1. BHCl(ads) on Ru(0001): rev-vdW-DF2 (remark: this method missed its lab check) formation energy referenced to gas-phase BH3, HCl and H2 -2.96 eV
2. adsorbed acetylacetonato complex MoO(acac) on Mo(321), acac: acetylacetonate: optB88-vdW//rev-vdW-DF2 (remark: the same calculation in rev-vdW-DF2 missed its lab check) formation energy (reference phases: Mo(s), CH4(g), H2O(g), H2(g)) 0.06 eV